cubic SrTiO3 (Pm-3m) containing 2.1×10²¹ cm⁻³ substitutional F on O sites (4.17% site fraction), neutral dopants in a periodic supercell, undoped r2SCAN lattice parameters, without SOC | TASK on r2SCAN geometries (remark: not checked against measurements) | theoretical EC − EV of the undoped host: 2.708 eV
crystalline BP (F-43m) containing 3.12 Si_P impurities per hundred P sites (1.3×10²¹ cm⁻³), neutral dopants in a periodic supercell, undoped r2SCAN lattice parameters, without SOC | LAK on r2SCAN geometries (remark: not checked against measurements) | theoretical EC − EV of the undoped host: 1.767 eV
bulk ZnSe (F-43m) in which 3.12% of the selenium sites are occupied by chlorine (impurity density 6.9×10²⁰ cm⁻³), neutral dopants in a periodic supercell, undoped r2SCAN lattice parameters, without SOC | LAK on r2SCAN geometries (remark: not checked against measurements) | theoretical EC − EV of the undoped host: 2.323 eV
diamond (Fd-3m) with Sb_C defects at a concentration of 2.8×10²¹ cm⁻³ (site fraction 1.56%), neutral dopants in a periodic supercell, undoped r2SCAN lattice parameters, without SOC | TASK on r2SCAN geometries (remark: not checked against measurements) | theoretical EC − EV of the undoped host: 4.302 eV
4H-SiC (P63mc) with Cd on 2.78% of the C sites (1.3×10²¹ cm⁻³), periodic array of neutral dopants, site beside 4 Si (hexagonal), at the undoped r2SCAN lattice, site symmetry 3m, no spin-orbit coupling | TASK on r2SCAN geometries (remark: not checked against measurements) | theoretical EC − EV of the undoped host: 2.955 eV
heavily oxygen-doped 4H-SiC (P6_3mc) with 1.56% silicon-site substitution (7.6×10²⁰ cm⁻³), neutral dopants in a periodic supercell, hexagonal site with 4 C neighbours, lattice fixed at the undoped host's r2SCAN values, site symmetry m, without spin-orbit coupling | HSE06 on r2SCAN geometries (remark: not checked against measurements) | theoretical EC − EV of the undoped host: 3.136 eV
In2O3 (Ia-3) with Mn on 3.12% of the In sites (9.5×10²⁰ cm⁻³), periodic array of neutral dopants, site beside 6 O, at the undoped r2SCAN lattice, site symmetry 2, no spin-orbit coupling | HSE06 on r2SCAN geometries (remark: not checked against measurements) | theoretical EC − EV of the undoped host: 2.587 eV
γ-InSe (R3m) with As on 6.25% of the Se sites (1.1×10²¹ cm⁻³), bulk layered crystal, periodic array of neutral dopants, site beside 3 In (in its layer's lower half, along z), at the undoped r2SCAN+rVV10 lattice, site symmetry 3m, no spin-orbit coupling | HSE06 on r2SCAN+rVV10 geometries (remark: not checked against measurements) | theoretical EC − EV of the undoped host: 1.119 eV
substitutionally Ta-doped Zn2SnO4 (P4122) (12.5% of Zn sites, 3.1×10²¹ cm⁻³), neutral dopants periodically arranged on sites of symmetry 1 with 6-fold oxygen coordination, undoped lattice constants from r2SCAN, SOC omitted | DFT (r2SCAN) (remark: not checked against measurements) | theoretical EC − EV of the undoped host: 2.006 eV
γ-InSe (R3m) with P on 2% of the Se sites (3.4×10²⁰ cm⁻³), bulk layered crystal, periodic array of neutral dopants, site beside 3 In (in its layer's lower half, along z), at the undoped r2SCAN+rVV10 lattice, site symmetry 3m, no spin-orbit coupling | TASK on r2SCAN+rVV10 geometries (remark: not checked against measurements) | theoretical EC − EV of the undoped host: 1.487 eV
V-doped Ge (Fd-3m, 3.4×10²⁰ cm⁻³, 0.781 at.% substitutional V), periodic dopants in charge state q = 0, undoped lattice parameters from r2SCAN, w/o SOC, CB edge taken as Ec(L) | TASK on r2SCAN geometries (remark: not checked against measurements; the band edge that is followed isn't the host's outermost in this method) | theoretical EC − EV of the undoped host: 0.785 eV
P63mc 4H-SiC with 6.25% O occupancy of the Si sublattice (3.0×10²¹ cm⁻³), ordered neutral k-site dopants, 4 C neighbors, undoped-host lattice (r2SCAN), site sym. m, w/o SOC | DFT (r2SCAN) (remark: not checked against measurements) | theoretical EC − EV of the undoped host: 2.605 eV
bulk InP (F-43m) in which 3.12% of the phosphorus sites are occupied by arsenic (impurity density 6.1×10²⁰ cm⁻³), ordered neutral dopants, r2SCAN+rVV10 lattice parameters of the pristine host, spin-orbit coupling neglected | LAK on r2SCAN geometries (remark: not checked against measurements) | theoretical EC − EV of the undoped host: 1.599 eV | theoretical HOMO–LUMO gap of the doped supercell over the sampled k-points: 1.582 eV
rutile GeO2 (P42/mnm) with a 2.08% F fraction on the O sublattice (1.5×10²¹ cm⁻³), neutral dopants in a periodic supercell, undoped r2SCAN lattice parameters, without SOC | LAK on r2SCAN geometries (remark: not checked against measurements) | theoretical EC − EV of the undoped host: 2.870 eV
Si (Fd-3m) with O on 1.56% of the Si sites (7.7×10²⁰ cm⁻³), periodic array of neutral dopants, at the undoped r2SCAN lattice, site symmetry mm2, no spin-orbit coupling | TASK on r2SCAN geometries (remark: not checked against measurements) | theoretical EC − EV of the undoped host: 1.024 eV
Be-doped Ge (Fd-3m, 6.8×10²⁰ cm⁻³, 1.56 at.% substitutional Be), periodic dopants in charge state q = 0, undoped lattice parameters from r2SCAN, w/o SOC, CB edge taken as Ec(L) | DFT (r2SCAN) (remark: not checked against measurements; the band edge that is followed isn't the host's outermost in this method) | theoretical EC − EV of the undoped host: 0.448 eV